RbIn4I5 [I4/m, tetragonal]
functional: DFT (LDA)
hole effective mass (harmonic mean over directions): 0.416 m₀

RhTeBr [C2/m], sheet, 2 layers
functional: TASK
hole effective mass (harmonic mean over directions): 2.939 m₀

Cs2InBiI6 [R3, rhombohedral]
functional: AM05
hole effective mass (harmonic mean over directions): 0.059 m₀

sodium zirconium chloride [R-3, rhombohedral], two-dimensional structure, 1-layer-thick film
functional: rVV10
remark: doubtful
hole effective mass (harmonic mean over directions): 5.493 m₀

Ca2Hg2Zn3S7 [Cm]
functional: DFT (r2SCAN)
hole effective mass (harmonic mean over directions): 0.586 m₀

La3YNi4O10 [Pm, monoclinic]
functional: DFT-PBEsol
remark: doubtful
hole effective mass (harmonic mean over directions): 5.707 m₀

Ca3InN3 [Cmcm, orthorhombic]
functional: r2SCAN+rVV10
hole effective mass (harmonic mean over directions): 0.401 m₀

ScSCl [Pmmn, orthorhombic], two-dimensional structure, 3L
functional: TPSS
hole effective mass (harmonic mean over directions): 0.455 m₀

WMoSSe3 [P2_1/m, monoclinic], two-dimensional structure, 2L
functional: rev-vdW-DF2
hole effective mass (harmonic mean over directions): 1.186 m₀

Na3BaSr2AsSb2 [Amm2, orthorhombic]
functional: mBJ
hole effective mass (harmonic mean over directions): 0.355 m₀

In5GaP4As2 [Cm, monoclinic]
functional: MVS
hole effective mass (harmonic mean over directions): 0.232 m₀

Bi2I5Br [P1, triclinic]
functional: DFT (r2SCAN)
hole effective mass (harmonic mean over directions): 1.058 m₀